DFT results

* Ti3Pd4 in R-3, cobalt substituting for palladium (Co_{Pd}) (8-fold site), 1 in 16: HISS D(E) averaged from about 0.4 eV below to about 0.4 eV above EF 0.530 states/eV per atom